| crystal | space group | case | functional | result |
|---|---|---|---|---|
| ordered Ta0.5Nb0.5S2 | P-3m1 | - | optB88-vdW | N(E) within ~0.4 eV of EF 0.476 states/eV per atom |
| BaSrHfSnO6 | Pmmm | -1.6% uniaxial strain parallel to [010] | r²SCAN+SOC | electron effective mass m* 0.37 m_e |
| Zn2AsF | R3m | at 5 GPa | PBEsol | unit cell dimension a 4.132 Å; c-axis lattice parameter 12.06 Å; crystallographic density Dx 6.275 g/cm3; mean nearest-neighbour distance 2.201 Å; minimum distance from As to its nearest neighbors 2.400 Å; largest As–ligand distance in the first coordination shell 2.407 Å |
| ordered SrHf0.5Zr0.5O3 | P4/mmm | - | HSE06@PBE | theoretical direct gap Eg,dir 5.690 eV |
| AlB3N3P | Imm2 | at 4.5 GPa | rev-vdW-DF2 | electron effective mass m* 0.57 m_e |
| ordered ZrGe0.25Si1.75 | C2 | - | PBEsol | crystallographic density Dx 5.352 g/cm3; mean nearest-neighbour distance 2.644 Å; unit cell dimension a 5.083 Å; lattice parameter b 8.641 Å; c-axis lattice parameter 8.959 Å; β (conventional cell) 90.00 ° |
| AgCd2AlTe4 | Amm2 | - | r2SCAN | electron effective mass m* 0.11 m_e |
| CaLaBi2O6 | Fm-3m | - | PBE | crystallographic density Dx 6.743 g/cm3; mean nearest-neighbour distance 2.384 Å; unit cell dimension a 8.805 Å; ⟨d⟩ from the Bi site to its 6 NNs 2.201 Å |